When CsKNa2Mg4As4 [I4mm] is calculated with DFT-r2SCAN, the CBM effective mass is 0.17 mₑ.
When cubic Ba3PbO5 [P-43m] is calculated with DFT-r2SCAN, the CBM effective mass is 0.51 mₑ.
We ran HSE12 on rhombohedral CdAlAsTe [R3m] and found that its CBM effective mass is 0.12 mₑ.
When triclinic SeS [P1] (+3% biaxial strain in the (001) plane, other dimensions held) is calculated with DFT (LDA) (remark: doubtful), the CBM effective mass is 0.83 mₑ.
When PbRuO3 [P21/m] is calculated with r²SCAN+D3(BJ) (remark: doubtful), the CBM effective mass is 2.91 mₑ.
We ran DFT-PBEsol on scheelite-type KTcO4 (+1.6% biaxial strain in the (001) plane, other dimensions held) and found that its CBM effective mass is 2.62 mₑ.
When SrGeBr6 [Fm-3m] is calculated with r²SCAN-L, the CBM effective mass is 0.36 mₑ.
When triclinic C12H8N2O4 [P-1] (at 4 GPa) is calculated with PBEsol+D3(BJ) (remark: doubtful), the CBM effective mass is 0.87 mₑ.
When orthorhombic PbGaBO4 [Pnma] is calculated with TASK, the CBM effective mass is 0.83 mₑ.
We ran rVV10 on monoclinic C12H16CdN2O8 [C2/m] and found that its CBM effective mass is 2.08 mₑ.
We ran DFT-HSE06 on triclinic Li2BeSiTe4 [P1] and found that its CBM effective mass is 0.51 mₑ.
When tetragonal CaZrO3 [P4/mbm] is calculated with mBJ, the CBM effective mass is 0.66 mₑ.